compound	symmetry	system	functional	result
monoclinic Ga2AlN3	No. 8	+3% uniaxial deformation along [100]	GGA-PBEsol	maximum first-shell Ga–neighbour separation r_max 1.987 Å; ⟨ε_⊥⟩ -0.739 %
β-InGaO3	-	+3% isotropic strain within the (010) plane	GGA-PBEsol	maximum first-shell Ga–neighbour separation r_max 1.913 Å; relative change in the (010) interplanar spacing -1.822 %
monoclinic GaAl2B3N6	No. 8	-1.5% uniaxial deformation along [100]	GGA-PBEsol	maximum first-shell Ga–neighbour separation r_max 1.884 Å; ⟨ε_⊥⟩ 0.325 %
Ga2Al2SiO8	Cm	+1.5% biaxial strain in the (001) plane	r²SCAN	maximum first-shell Ga–neighbour separation r_max 2.175 Å; relative change in the (001) interplanar spacing -0.914 %